DD-r2SCANH predicts that GaTlMg$_2$Li$_2$O$_6$ (C2) (+1.5% biaxial strain in the (001) plane) has a calculated band gap E$_g$ of 4.04 eV.